DFT results

According to r2SCAN on HSE06 geometries, boron substituting for hafnium in m-HfO₂ (charge +1, spin 1, about C1 symmetry, nucleus: O with 3 Hf at 2.08 to 2.18 Å and 1 O at 2.19 Å, 4.69 Å from the atom with the most spin) (remark: a lower, rearranged state exists) has an oxygen-17 quadrupole coupling constant (QCC) of -5.40 MHz and a Voronoi spin population of the atom of 0.314 electrons.

At the r2SCAN on HSE06 geometries level, a germanium–fluorine defect pair (Ge_Si–Fᵢ) in low quartz (SiO₂) (charge 0, spin 1/2, about C1 symmetry, nucleus: O with 2 Si at 1.60 to 1.63 Å, 2.45 Å from the atom with the most spin) (remark: HSE06, which gave the structure, may spread the hole too far) shows an oxygen-17 quadrupole coupling constant (QCC) of -4.61 MHz and a Voronoi spin population of the atom of 0.049 electrons.

At the DD-PBE0 on HSE06 geometries level, an aluminum vacancy in sapphire (Al₂O₃) (charge +2, spin 3/2, about C1 symmetry, nucleus: O with 4 Al at 1.88 to 2.04 Å, 5.12 Å from the atom with the most spin) (remark: a lower, rearranged state exists; the state is in doubt; the sign means little, as η is near 1) shows an oxygen-17 quadrupole coupling constant (QCC) of -1.02 MHz.